First-principles data

With r²SCAN+U, we obtain for LiMn2Fe2P4O16 in Pm a number of electrons in occupied 3d states per Mn atom of 5.0, a barycentre of the filled part of the Mn 3d band referenced to the valence band edge Ev of -3.32 eV, a number of electrons in occupied 3d states per Fe atom of 5.6, a barycentre of the filled part of the Fe 3d band referenced to the valence band edge Ev of -7.46 eV, a number of electrons in occupied 3p states per P atom of 1.0 and a barycentre of the filled part of the P 3p band referenced to the valence band edge Ev of -6.70 eV.

Calculations on ZnBa2Si in Amm2 with r²SCAN yield a number of electrons in occupied 5p states per Ba atom of 6.0, a centre of gravity of the occupied Ba 5p states with respect to the Fermi energy of -14.02 eV, a number of electrons in occupied 3d states per Zn atom of 10, a centre of gravity of the occupied Zn 3d states with respect to the Fermi energy of -7.17 eV, a number of electrons in occupied 3p states per Si atom of 4.3 and a centre of gravity of the occupied Si 3p states with respect to the Fermi energy of -1.35 eV.

With r²SCAN, we obtain for Al2CaGeO6 in R-3 a number of electrons in occupied 3p states per Al atom of 0.6, a barycentre of the filled part of the Al 3p band referenced to the valence band edge Ev of -3.13 eV, a number of electrons in occupied 4s states per Ge atom of 0.6, a barycentre of the filled part of the Ge 4s band referenced to the valence band edge Ev of -6.83 eV, a number of electrons in occupied 4p states per Ge atom of 1.0 and a barycentre of the filled part of the Ge 4p band referenced to the valence band edge Ev of -3.90 eV.

Calculations on Ti3CSe3 in P21/m with r²SCAN yield a number of electrons in occupied 3d states per Ti atom of 2.8, a centre of gravity of the occupied Ti 3d states with respect to the Fermi energy of -2.77 eV, a number of electrons in occupied 2p states per C atom of 3.4, a centre of gravity of the occupied C 2p states with respect to the Fermi energy of -3.55 eV, a number of electrons in occupied 4p states per Se atom of 4.5 and a centre of gravity of the occupied Se 4p states with respect to the Fermi energy of -3.27 eV.